- ZnCuSr2O4 (P4/mmm), +2% biaxial strain in the (001) plane: CHGNet 0.3.0 (machine-learned potential) energy relative to the unstrained cell 6.174 meV/atom, mean in-plane stress, positive in tension 3.037 GPa